When rhombohedral Hf5C4N (space group R-3m, #166) is calculated with r²SCAN, the bulk modulus B is 251 GPa.